Computed values

gaseous MoCl5(py)⁻, triplet, anion of: pentachloro(pyridine)molybdenum by ωB97M-V//ωB97X-D3(BJ) (remark: the singlet is spin-contaminated, so the true gap is probably about twice this) => electronic energy of the singlet relative to the triplet 0.36 eV
gaseous CoCp(CO)(NMe3), name: carbonyl(cyclopentadienyl)(trimethylamine)cobalt by r2SCAN-D4//ωB97X-D3(BJ) (remark: a ground state's spin is unsure) => electronic energy of the singlet relative to the triplet -0.15 eV